Simulation summary

dissociation of adsorbed SiClI2 into adsorbed SiClI and I on Ni/Si-terminated NiSi(010) (b < a < c setting) / rev-vdW-DF2 (remark: the barrier may be too low, as DFT didn't follow the whole path) / d(Si–I) at the transition state for the bond being cleaved 3.15 angstrom / ν‡ (magnitude of the imaginary frequency, fixed slab) 13 1/cm / net atomic Bader charges summed over the adsorbate in the transition state -0.55 e / ΔE_ZPE‡ for the forward reaction -0.03 eV